Simulation summary

LiNdGe (P-62m) by r2SCAN → rigidity modulus 42.0 GPa, elastic modulus 102 GPa, Poisson's ratio ν 0.21, mass density 5.53 g/cc, bulk modulus 57.7 GPa, universal anisotropy factor A$_U$ 0.28